DFT results

formula	symmetry	case	method	remark	result
HfSiO4	I41/amd	Ti on Hf's site, charge +1, spin 1/2, about C1 symmetry, nucleus: O with 1 Si at 1.65 Å and 2 Hf at 2.17 to 2.26 Å, 2.41 Å from the atom with the most spin	HSE06	-	principal ¹⁷O hyperfine value (smallest in size) 1.95 MHz; principal ¹⁷O hyperfine value (middle in size) 2.92 MHz; principal ¹⁷O hyperfine value (largest in size) -109 MHz; core-polarization part of the isotropic ¹⁷O hyperfine coupling 31.1 MHz
near-interfacial O_i defect in an a-HfO2/a-InGa3Zn2O8 stack	-	5.9 Å into the amorphous InGa3Zn2O8 from interface 1, bonded to 1 Ga + 1 O + 1 Zn at charge 0, bonded to 3 Ga at charge -2	HSE06	one site in one model; includes a wider rearrangement of the stack; not converged with the cell's size; its depth differs with its charge; this method missed its lab check	transition level above valence band of amorphous InGa3Zn2O8 (0/-2) 1.80 eV; transition level below conduction band of amorphous InGa3Zn2O8 (0/-2) 1.06 eV; transition level above valence band of amorphous HfO2 (0/-2) 1.42 eV; transition level below conduction band of amorphous HfO2 (0/-2) 4.14 eV
monoclinic HfO2	P21/c	Ta on Hf's site next to interstitial N, in its lowest form at each charge	r²SCAN	not checked against measurements	relaxation volume (charge 0) 5.1 Å³; slope of the formation energy with tensile biaxial strain in the (001) plane (charge 0) 76 meV/%; slope of the formation energy with tensile strain under uniaxial stress along [100] (charge 0) -27 meV/%
hydrolysis of the Ga–N bond in the GaN cluster model GaF2(H2O)-NHGa(OH)2(H2O) by H2O in aqueous solution	-	+3 explicit H2O, pure H2O, hydrolysis	ωB97M-V/SMD//B3LYP-D4	this method missed its lab check; includes the metal's uptake of water; the metal may hold too few waters; forms with a further bridge, which can be much lower, were left out	Gibbs energy of the reactant complex relative to the separated reactants (25 °C) -8.2 kJ/mol; Gibbs energy of the transition state relative to the separated reactants (Ga-N breaks, 25 °C) 48.3 kJ/mol; Gibbs energy of the product complex relative to the separated reactants (25 °C) -19.9 kJ/mol
CH3CH2OH* → CH3CHOH* + H* on Mo(110) precovered with 2.9 (CH3)3CN/nm²	-	supercell area of 1.75 nm²	rev-vdW-DF2	this method missed its lab check on clean surfaces' barriers; the clean surface's cell may differ in width	energy of the transition state less that on the clean surface, both relative to the gas 0.38 eV
intermetallic Al3Ir	P6_3/mmc	free-standing [10-10] NW (diameter 0.56 nm), 12-atom Al9Ir3 repeat unit	PBEsol on rescaled r2SCAN geometries	not checked against measurements; partly reconstructed from the ideal cut	excess energy over the bulk crystal (0 K) 1.262 eV/atom; excess energy per nominal surface area (0 K) 1.86 J/m²
titanium aluminum nitride Ti2AlN	P6_3/mmc	interstitial In (In(i)) diffusion	PBEsol on r2SCAN geometries	not checked against measurements	migration barrier (within the (001) plane) 0.87 eV; upper bound on the migration barrier (in all three dimensions) 12.11 eV; solution energy at the highest saddle (against bulk In) 3.45 eV
cubic yttrium(III) oxide	-	N-for-O substitution, total spin moment of 1 μB in the 0 charge state and 0 μB in the -1 charge state	HSE06	-	transition level above valence band (0/-1) 2.44 eV; transition level below conduction band (0/-1) 3.22 eV
CdTe (F-43m) with Li on 6.25% of the Cd sites (9.0×10²⁰ cm⁻³)	-	periodic array of neutral dopants, at the undoped r2SCAN+rVV10 lattice, no spin-orbit coupling	LAK on r2SCAN geometries	the same calculation in HSE06 missed its lab check	theoretical change in the band gap (undoped host with as many holes in jellium) 0.014 eV; rise of the absorption edge (undoped host with as many holes in jellium) 0.385 eV; optical effective mass (undoped host with as many holes in jellium) 0.649 m_e; unscreened plasma energy (undoped host with as many holes in jellium) 1.39 eV
(101) face of α-cristobalite SiO2 bearing 2.4 –OSi(CH3)3 and 2.4 –OH groups per square nanometer	-	band of the symmetric C-H stretch of CH3 bonded to Si (2 modes per cell) at the reacting site before the step O-H* + SiMe3(NMe2) → O-SiMe3* + HNMe2, 1.6 nm² surface cell	PBEsol	such values missed their lab check in r2SCAN+rVV10; one of several forms of this termination	harmonic wavenumber (intensity-weighted mean) 2949 cm-1
Zn monomer on bare RuAl(110)	-	-	rev-vdW-DF2	the same calculation in r2SCAN+rVV10 missed its lab check on metal adatoms	adsorption energy from the free atom (negative if bound) -1.585 eV
hydroxylated monoclinic ZrO2(-111) surface (4.5 bridging OH/nm²)	-	N atom (bonded to H, N and C; donating an H bond to O) of intact adsorbed benzotriazole, θ = 0.75 nm⁻²	r2SCAN ΔSCF on r2SCAN+rVV10 geometries	its lab check passed, but had no case like this; at best metastable, as a reacted form is lower; a bond of the surface opens	core-level N 1s binding energy (from the vacuum level of the adsorbate-free surface, calibrated to one measured line) 405.40 eV